compound  symmetry  system  theory  remark  result
gaseous SnH2(NH3)  -  name: amminedihydridotin  binary-encounter-Bethe (BEB) theory on Hartree-Fock orbitals with an ωB97M-V threshold  not checked against measurements  total electron-impact ionization cross section at 50 eV 8.91 Å²; total electron-impact ionization cross section at 70 eV 8.73 Å²; total electron-impact ionization cross section at 100 eV 8.00 Å²; total electron-impact ionization cross section at 200 eV 5.86 Å²; total electron-impact ionization cross section at 500 eV 3.25 Å²; total electron-impact ionization cross section at 1000 eV 1.93 Å²
NH$_{2}$- and NH-covered beta-phase Si$_{3}$N$_{4}$(0001) (6.0 and 6.0 per nm², respectively)  -  surface N atom (bonded to 2 H and Si, and to Hf of the adsorbate; 0.2 Å above the adsorbate-free surface's top heavy atom) beside the adsorbed product of the step N-H* + Hf(NEtMe)4 → N-Hf(NEtMe)3* + HNEtMe, surface concentration Γ = 0.67 nm⁻²  r²SCAN ΔSCF on r²SCAN+rVV10 geometries  its lab check passed, but had no case like this; the product may have lower forms  core-level N 1s binding energy (from the vacuum level of the adsorbate-free surface, calibrated to one measured line) 402.58 eV; core-level N 1s binding-energy shift (relative to the substrate's own line) 2.16 eV; initial-state part of the N 1s shift (relative to the substrate's own line) 1.48 eV; final-state (screening) part of the N 1s shift (relative to the substrate's own line) 0.68 eV
H$_{2}$O on the mixed aluminum/iridium-terminated IrAl (110) surface  -  -  r²SCAN+rVV10//rev-vdW-DF2  the same calculation in rev-vdW-DF2 missed its lab check on binding energies  harmonic free energy of adsorption at 10 Pa (200 °C) 0.41 eV; harmonic free energy of adsorption at 10 Pa (300 °C) 0.62 eV; harmonic free energy of adsorption at 10 Pa (400 °C) 0.84 eV
Ga_Si in CoSi$_{2}$(111) (Si termination, depth 4.5 Å)  -  -  RPBE on rescaled rev-vdW-DF2 geometries  the same calculation in rev-vdW-DF2 missed its lab check on pure metals; the thin clean slab is slightly more stable with its upper planes slid  substitution energy (Ga taken from gaseous GaH3 minus 3/2 H2, Si returned to solid Si) -0.48 eV; segregation energy (from the like site 6.1 Å deep, negative if this site is favored) 0.00 eV
Ge(111) surface covered with adsorbed chlorine  -  reaction SiH2(g) + Cl* → SiH2Cl* (insertion in a surface bond) at a surface Ge atom, cell cross-section 1.25 nm² parallel to the surface  r²SCAN+rVV10  a structure isn't fully relaxed; other bonds change too; the saddle covers only part of the step  zero-point correction to the transition-state energy (relative to the separated reactants) 0.19 eV
Au  Fm-3m  interstitial B  LAK + defect scattering theory  -  residual resistivity in the dilute limit 5.17 μΩ cm per at.%
an isolated pair of neutral Ca and I atoms  -  lowest electronic state found, relative to the separate atoms  scalar-relativistic CCSD(T)  not checked against measurements  interaction energy (1.3 Å apart) 63.42 eV; interaction energy (1.4 Å apart) 45.09 eV; interaction energy (1.5 Å apart) 31.92 eV; interaction energy (1.6 Å apart) 22.49 eV; interaction energy (1.8 Å apart) 10.35 eV; interaction energy (2 Å apart) 3.603 eV
monoclinic HfO$_{2}$  -  Hf-site Si, total magnetic moment 1 μB for q = +1 and 0 μB for q = 0  DD-r²SCAN  the host also self-traps holes; such values missed their lab check  vertical photoionization energy (hole release from charge +1) 2.77 eV
SiHI adsorbed on the Mo (110) facet  -  -  rev-vdW-DF2  this method missed its lab check; some starts fell apart, so it may be short-lived  formation energy (against SiH4(g), HI(g) and H2(g)) -2.73 eV
Ga(OH)$_{2}$(H$_{2}$O)-PH$_{2}$ cluster model of GaP in the second intermediate state of gallium–phosphorus bond scission by HF$_{2}$⁻ in water  -  3 further explicit waters, etchant at 1 mol/L, a path on which the metal first binds the new group; at this point: with the bond whole and a new group other than water on the metal  ωB97M-V/SMD//B3LYP-D4  -  Ga-P Wiberg bond order (bond to the leaving group) 0.42; intrinsic atomic orbital charge on the central Ga 1.25 e; intrinsic atomic orbital charge on the leaving P 0.22 e; Ga-F Wiberg bond order (new bond) 0.54
rock-salt Al$_{0.75}$Sc$_{0.25}$N with 12.5% Ti substitution and 4.17% compensating cation vacancies (both per cation site)  -  zero external stress, random alloy modelled by one Al$_{28}$Sc$_{12}$Ti$_{6}$N$_{48}$ SQS  HSE06 on r²SCAN+rVV10 geometries  not checked against measurements  highest filled level relative to the wurtzite phase's (aligned at the anions) 0.46 eV; lowest empty level relative to the wurtzite phase's (aligned at the anions) -1.46 eV
Cu_3 cluster on the bare WC(0001) surface with W as the outermost layer  -  adsorbed without reacting with the surface  RPBE  the same calculation in r2SCAN+rVV10 missed its lab check; the heaped form may be barely stable, or a saddle  energy of the heaped or upright form less the flat-lying form 1.22 eV
low-density amorphous structure of InGaZnO$_{4}$ at 5.24 grams per cubic centimetre  -  O atom (bonded to 2 Ga and 1 Zn; 3.73 Å from the defect) at interstitial H (charge -1; as a hydroxyl; nearest metals Ga at 2.5 Å, In at 2.8 Å, Zn at 3.1 Å, Ga at 3.2 Å and Zn at 5.4 Å)  LAK on r²SCAN geometries  such values missed their lab check; a learned potential made the glass; it may ionize in a larger cell; metals trap two of the electrons, and in HSE06 such forms are almost never as stable as charge +1; includes a lasting rearrangement of the glass  quadrupole coupling C_Q of ¹⁷O 4.95 MHz
clean GaN(0001)-2×2 with Ga adatoms  -  reaction H2O(g) → OH* + H* (dissociative adsorption; OH goes to the Ga rest atom and H to the Ga adatom) at an adatom and the nearest rest atom (bare Ga and bare Ga), 1.05 nm² cell  rev-vdW-DF2//r²SCAN+rVV10  r2SCAN+rVV10 missed its lab check on barriers  activation barrier (from the adsorbed state) 0.59 eV; transition-state energy (relative to the separated reactants) -0.55 eV; reverse barrier 0.94 eV
reaction SiHBr$_{2}$I(g) + e⁻ → SiBr$_{2}$I(g) + H⁻(g)  -  -  ωB97M-V//ωB97X-D3(BJ)  not checked against measurements  thermochemical threshold energy at 0 K 2.92 eV
B-doped Si$_{3}$Ge (P-4m2, 0.694% of Si sites substituted, 2.5×10²⁰ cm⁻³)  -  ordered alloy, periodic array of neutral dopants, site beside 4 Si, at the undoped r2SCAN lattice, site symmetry -42m, no spin-orbit coupling  r2SCAN  not checked against measurements; another form is close in energy, and other methods may prefer it  Fermi level below the valence band edge (undoped host with as many holes in jellium) 0.147 eV
wurtzite AlN with Mg on 12.5% of the cation sites and Ti on 12.5% of the cation sites  -  stress-free, one quasi-random Al36Mg6Ti6N48 cell, uniform polarization reversal through the layered hexagonal structure  PBEsol  not checked against measurements  switching barrier 85.0 meV per formula unit; energy of the reversed state relative to the start, with the dopants left in place -3.3 meV per formula unit; spontaneous polarization (half the charge switched along c) 124.9 μC/cm²
gaseous IrOI2  -  name: diiodooxoiridium  binary-encounter-Bethe (BEB) theory on Hartree-Fock orbitals with an ωB97M-V threshold  not checked against measurements; Hartree-Fock's electronic state may differ from DFT's  total electron-impact ionization cross section at 10 eV 0.0855 Å²; total electron-impact ionization cross section at 12 eV 0.917 Å²; total electron-impact ionization cross section at 15 eV 3.21 Å²; total electron-impact ionization cross section at 20 eV 6.86 Å²; total electron-impact ionization cross section at 30 eV 11.5 Å²; total electron-impact ionization cross section at 50 eV 14.7 Å²
CH3CCH adsorbed on Si-terminated MnP-type RhSi(011) (axes b < a < c)  -  -  detailed balance with unit sticking on r²SCAN+rVV10//rev-vdW-DF2  the same calculation in rev-vdW-DF2 missed its lab check on binding energies  log10 of the desorption rate constant in s⁻¹ (200 °C) -5.8; log10 of the desorption rate constant in s⁻¹ (300 °C) -1.7; log10 of the desorption rate constant in s⁻¹ (400 °C) 1.2
amorphous HfAl2O5  -  reaction Al-O + NH3 → Al-NH2 + H-O of one molecule with one Al-O bond, at one 1.82 Å bond picked as typical, with the attacked Al bonded to 5 O, and the leaving O to 3 Al at angles of 98° and 132° to the bond  PBE0-D3(BJ) on r²SCAN+rVV10 geometries  barely checked against measurements; a learned potential made the glass; other bonds change too; probably about 0.2 eV too low, to judge by coupled cluster on molecules; the search is unsure in glasses with a metal; includes the molecule's move from another atom, where it may react more easily; the attacked bond doesn't fully break  activation barrier (from the molecule's lowest state beside the bond) 1.57 eV
gas-phase reaction BHBr2 → BBr2 + H  -  -  r²SCAN-D4//PBE0-D3(BJ)  not checked against measurements  reaction enthalpy at 298 K 409.2 kJ/mol
a single Bi adatom on monolayer MoS2  -  -  r²SCAN+rVV10  this method missed its lab check on metal adatoms  adsorption energy from the free atom (negative if bound) -0.324 eV
the gas-phase reaction [InH2Br]2 → 2 InH2Br  -  -  a collision-limit estimate on PBE0-D3(BJ)  not checked against measurements  log10 of an upper bound on the high-pressure rate constant in s⁻¹ (200 °C) 4.4; log10 of an upper bound on the high-pressure rate constant in s⁻¹ (300 °C) 6.7; log10 of an upper bound on the high-pressure rate constant in s⁻¹ (400 °C) 8.3
Si–N bond-breaking reaction between OH⁻ and a cluster mimicking silicon nitride (Si(NHSiH$_{3}$)F$_{2}$-NHSiH$_{3}$) under aqueous conditions  -  3 additional explicit water molecules, 1 M etchant, associative mechanism  ωB97M-V/SMD//B3LYP-D4  this method missed its lab check  electronic energy of the product complex relative to the separated reactants -156.2 kJ/mol
amorphous In-Ga-Zn oxide (In:Ga:Zn = 1:4:1)  -  O atom (bonded to 2 Ga and 1 Zn; 2.93 Å from the defect) at an O vacancy holding one H (charge +1; as H on metal; the missing O was bonded to 3 Ga; nearest metals Ga at 1.8 Å, Ga at 2.3 Å, Ga at 2.8 Å, Ga at 3.0 Å and Ga at 3.1 Å)  LAK on r²SCAN geometries  such values missed their lab check; a learned potential made the glass  quadrupole coupling C_Q of ¹⁷O 3.64 MHz
bare Ru(0001)  -  TiCl4 adsorbed on a full inhibitor layer of aniline (bound by aniline → C6H6N* + ½ H2; 1.9 per nm²), less one molecule per cell,, 1.57 nm² cell, gas at 10 Pa  transition-state theory on optB88-vdW//r²SCAN+rVV10  not checked against measurements; with estimated vibrations  log10 of the equilibrium fractional coverage by the intact molecule, ignoring reactions (250 °C) 0.0
gaseous HfFCl3  -  -  PBE0-D3(BJ)  -  dipole moment 0.13 D; HOMO energy -9.70 eV; computed HOMO-LUMO gap 7.83 eV; zero-point energy 14.7 kJ/mol; standard entropy at 298 K 370 J/(mol K); harmonic wavenumber of the strongest infrared band 396 cm-1
the reaction SiHCl3* → SiHCl2* + Cl* on Si-terminated IrSi(011) (axes b < a < c)  -  -  optB88-vdW//rev-vdW-DF2  the same calculation in rev-vdW-DF2 missed its lab check; the path may rise further; only an estimate, as no saddle converged  activation barrier from the adsorbed reactant 0.15 eV; energy of the transition state relative to the gas-phase reactant -0.39 eV
bare (100) face of TiN  -  Ru atom (bonded to 4 O, and to N of the surface) of intact adsorbed RuO4, surface concentration Γ = 0.86 nm⁻²  PBEsol ΔSCF on r²SCAN+rVV10 geometries  not checked against measurements; partly dissociated, with a bond stretched by over 18%; less sure for a transition metal in a compound  core-level Ru 3d5/2 binding-energy shift (relative to Ru bonded to 4 O in gaseous RuO4, after adding the adsorbate-free surface's work function) -11.55 eV
amorphous Si$_{2}$N$_{2}$O (1.7 NH$_{2}$/nm², 3.4 OH/nm², 3.4 NH/nm²)  -  reaction O-H* + Ge2H6 → O-GeH2(GeH3)* + H2, 1.18 nm² surface unit cell, gas-phase pressure of 10 Pa  transition-state theory on HSE06-D3(BJ)//r²SCAN+rVV10  r2SCAN+rVV10 missed its lab check on sticking probabilities; its edge-sharing tetrahedra may be unusually reactive; one patch of a glass that a learned potential made; the slab has a lower form; with estimated vibrations  log10 of the net rate per site in s⁻¹, ignoring competing reactions (150 °C) -15.5; log10 of the net rate per site in s⁻¹, ignoring competing reactions (250 °C) -12.7; log10 of the net rate per site in s⁻¹, ignoring competing reactions (350 °C) -10.8; log10 of the net rate per site in s⁻¹, ignoring competing reactions (450 °C) -9.3
Ru$_{2}$Al$_{3}$  I4/mmm  Al vacancy, Wyckoff multiplicity 2, site symmetry 4/mmm  r²SCAN + dilute-defect thermodynamics  this method missed its lab check on diffusion in compounds; uses lower magnetic states in which it wasn't relaxed  effective (Arrhenius) formation energy at 300 °C (stoichiometric crystal) 3.72 eV; effective (Arrhenius) formation energy at 300 °C (0.2 at.% excess Al) 4.46 eV; effective (Arrhenius) formation energy at 300 °C (0.2 at.% excess Ru) 2.98 eV
Si(110), with one H on each top Si atom, after replacing 0.8 H per nm² by Br  -  1.25 nm² cell  r²SCAN+rVV10  from a provisional projection  mean Br-Si ICOHP (added Br bonded to 1 Si) -5.91 eV; mean Br-Si bond order ICOBI (added Br bonded to 1 Si) 0.87